Simulation summary

RuB2 (Pmmn), dilute Be solute
functional: r2SCAN meta-GGA
heat of solution of Be: 0.06 eV
heat of solution of Be at saturation: 0.35 eV
change of volume by one atom of Be: 1.5 Å³
binding energy of Be with a vacancy: 0.27 eV